Calculated properties

VSi₂ (P6₂22, no. 180), F trapped at a vacancy of Si, F coordination: 2 V + 4 Si by RPBE on rescaled r²SCAN geometries (remark: not checked against measurements) -> binding energy of interstitial F to the vacancy (positive if they attract, without zero-point energy) 2.95 eV, binding energy of interstitial F to the vacancy (positive if they attract, with zero-point energy from r2SCAN) 2.97 eV
NiSi (Pnma, no. 62), Cr interstitial migration, lattice parameters b < a < c by DFT (r2SCAN) -> Bader charge of Cr (in the lowest state) 0.59 e, magnetic moment of Cr (in the lowest state) 1.97 μB, relaxation volume (in the lowest state) 16.6 Å³, shortest Cr-Si distance (in the lowest state) 2.36 Å, shortest Cr-Ni distance (in the lowest state) 2.48 Å